First-principles data

| Compound | Space group | System | measured | Method | Remark | Result |
|---|---|---|---|---|---|---|
| ZrTiSi2 | Pmc2_1, orthorhombic | uniaxially strained by +2% along [001] | - | DFT (PBE) | - | average DOS within approximately ±0.2 eV of the Fermi level 0.322 states/eV per atom |
| HfN | Fm-3m | on the lattice of TiN | unstrained HfN (fcc, Fm-3m): Young's modulus 530 GPa; unstrained HfN (rock salt, Fm-3m): shear modulus 174 GPa | DFT (PBE) | - | average DOS within approximately ±0.2 eV of the Fermi level 0.248 states/eV per atom; mean carrier speed at the Fermi energy 12.67 10⁵ m/s; Voigt–Reuss–Hill shear modulus 254.9 GPa; VRH-averaged elastic modulus E 663.3 GPa; C11 1250 GPa; C12 207.7 GPa |
| TiSSe | P2_1/m, monoclinic | - | - | PBE+D3(BJ) | - | average DOS within approximately ±0.2 eV of the Fermi level 0.246 states/eV per atom |
| Co2NiCu | Imm2, orthorhombic | shear strain of +1.2% between the [100] and [010] directions | - | DFT (PBEsol) | - | average DOS within approximately ±0.2 eV of the Fermi level 1.092 states/eV per atom; mean carrier speed at the Fermi energy 2.563 10⁵ m/s; spin polarization near the Fermi level -71.30 %; maximum local spin moment 1.627 Bohr magnetons; strain energy per atom 0.339 meV per atom; shear stress 0.856 GPa |
| TiW | Cmmm, orthorhombic | - | - | DFT (PBEsol) | - | average DOS within approximately ±0.2 eV of the Fermi level 1.409 states/eV per atom; mean carrier speed at the Fermi energy 3.999 10⁵ m/s |
| Hf3ZrCN3 | Pmm2, orthorhombic | (001) in-plane biaxial strain of -2% | - | DFT (PBE) | - | average DOS within approximately ±0.2 eV of the Fermi level 0.272 states/eV per atom; strain energy per atom 16.68 meV per atom; half-trace of the in-plane stress tensor (compression negative) -11.55 GPa |
| Al | Im-3m | - | - | DFT (PBE) | - | average DOS within approximately ±0.2 eV of the Fermi level 0.408 states/eV per atom; mean carrier speed at the Fermi energy 16.29 10⁵ m/s |
| In2PtBi2 | C2/c | +2.4% biaxial strain in the (001) plane | - | DFT (PBE) | doubtful | average DOS within approximately ±0.2 eV of the Fermi level 0.544 states/eV per atom |